DFT results

B2 NiMn, under 16 GPa pressure
functional: DFT (PBEsol)
unit cell dimension a: 2.798 Å
ρ: 8.610 g cm⁻³
nearest-neighbor distance averaged over all atoms: 2.424 Å
shortest Mn nearest-neighbour distance: 2.424 Å
longest Mn–neighbour distance in the first coordination sphere: 2.424 Å
volume change: -7.176 %
observed: NiMn (β, cubic, Pm-3m) at ambient pressure: a = 2.97 Å (powder, precipitate isolated from aged Fe-Ni-Mn martensite, X-ray diffraction)